Simulation summary

At the DFT-HSE06 level, MgY2HfO6 (space group R3) shows a calculated E_g^dir of 6.469 eV and a median optical transition energy E_med of 10.80 eV. At the r²SCAN-L level, tetragonal Fe4Ir (space group I4/m, no. 87) shows a DOS near E_F (about ±0.2 eV) of 0.762 states/eV per atom, a spin polarization near E_F of 19.52 % and a largest atomic spin magnetic moment of 2.589 Bohr magnetons. According to PET-OMat-S (machine-learned potential), tetragonal MnMo3Ga4 (space group P4/mmm, no. 123) (remark: not the ground state) has a formation energy of 0.09 eV/atom. At the DFT-r2SCAN level, MgHg3Se4 (space group C2/m) shows a m_e* of 0.41 m0. According to PBE0, BiPSe3 (space group P21/m) (on the lattice of BiAsSe3) has a calculated E_g^dir of 1.586 eV. According to vdW-DF3-opt2, trigonal WPtS3Se (space group P3m1, no. 156) has a DOS near E_F (about ±0.2 eV) of 0.162 states/eV per atom. At the DFT (LDA) level, AuGe4 (space group P3121) shows a calculated E_gap of 0.00 eV. At the DFT (LDA) level, tetragonal SrZrN2 (space group I-42d, no. 122) (remark: doubtful: it includes the strain energy of another functional's geometry) shows a formation energy of -1.55 eV/atom. According to DFT-r2SCAN, orthorhombic CuSn2Te3 (space group Immm, no. 71) (uniaxially strained by +3.6% along [100]) has a distance from Sn to its farthest first-shell neighbor of 3.141 angstrom and a strain averaged over the two transverse directions of -1.155 %. At the TASK level, orthorhombic Ga4Al3Sb2As5 (space group Imm2, no. 44) shows a hole effective mass m_h* harmonically averaged over directions of 0.221 m0. At the DFT-PBEsol level, AuAgSi4P4 (space group P2/c) shows a DOS near E_F (about ±0.4 eV) of 0.200 states/eV per atom. According to PBEsol+D3(BJ)-ATM, cubic SrGeCl6 (space group Fm-3m, no. 225) has a Poisson's ratio ν_H in the Hill approximation of 0.359. At the vdW-DF-cx level, rhombohedral Rb5CuBiAs (space group R3m, no. 160) (remark: doubtful: it includes the strain energy of another functional's geometry) shows a formation energy of -0.37 eV/atom. At the DFT-PBEsol level, hexagonal CaLa2Zn6 (space group P6/mmm, no. 191) shows a formation energy of -0.30 eV/atom. According to DFT-PBEsol, hexagonal AgNiS2 (space group P63/mmc, no. 194) (ε_biax = +1.5% in the (0001) plane) has a calculated E_gap of 0.00 eV. At the DFT-r2SCAN level, rhombohedral HfTi2Mo2N5 (space group R-3m, no. 166) shows a DOS near E_F (about ±0.2 eV) of 0.506 states/eV per atom. According to DFT-PBEsol, trigonal Ta5NbC3 (space group P31m, no. 157) has a DOS near E_F (about ±0.2 eV) of 0.262 states/eV per atom, an arithmetic mean of the Voigt and Reuss shear moduli of 143.7 GPa, an aggregate Young's modulus Y (VRH) of 365.4 GPa, a single-crystal elastic constant C11 of 484.1 GPa, a single-crystal elastic constant C12 of 163.9 GPa and a single-crystal elastic constant C13 of 147.8 GPa. At the DFT-PBEsol level, monoclinic AgMnInTe3 (space group Cm, no. 8) (up-up-down spin configuration) shows a largest atomic spin magnetic moment of 4.096 Bohr magnetons and an energy difference ΔE with respect to the FM-initialised solution of -59.21 meV per Mn atom. According to LAK, orthorhombic CoPtNi2Si4 (space group Amm2, no. 38) (Amm2-ordered, unlike-pair fraction 60%) (remark: doubtful: it includes the strain energy of another functional's geometry) has a formation energy of -0.14 eV/atom. At the DFT-r2SCAN level, C10H6As4O4 (space group Fmmm) (+2.4% biaxial strain in the (001) plane, other dimensions held) shows a DOS near E_F (about ±0.4 eV) of 0.049 states/eV per atom. According to DFT-HSE06, tetragonal Ag2CoSnS4 (space group I-4, no. 82) (ε_biax = +0.5% in the (001) plane) has a largest atomic spin magnetic moment of 2.577 Bohr magnetons, a strain-induced change in total energy of 0.180 meV/atom and a direction-averaged in-plane stress σ_ip (positive for tension) of 0.258 GPa. According to DFT-r2SCAN, orthorhombic La4Au3Li (space group Pmm2, no. 25) has a formation energy of -0.64 eV/atom. At the r²SCAN+SOC level, tetragonal Sr2PtCd3Ga4 (space group P-4m2, no. 115) (fixed Sr2PtZn3Ga4 cell) shows a calculated E_gap of 0.00 eV. According to MS1, TiMnTe4 (space group C2/m) (at 2 GPa) has a net magnetic moment μ of 0.56 μ_B/atom.